Computed values

Compound, Space group, Theory, Electronic density of states at the Fermi level N(E_F) [per eV per atom]
orthorhombic Co2NiSi2, "Pmma, no. 51", r²SCAN, 0.43